Computed values

| Compound | System | Functional | Median photon energy of the optical transitions [eV] | Strain energy per atom [meV atom⁻¹] | Average in-plane stress (σ_xx + σ_yy)/2 (tensile > 0) [GPa] |
|---|---|---|---|---|---|
| NiAs-type barium oxide | -2.4% biaxial strain in the (11-20) plane, other dimensions held | r2SCAN meta-GGA | 8.308 | 14.95 | -4.740 |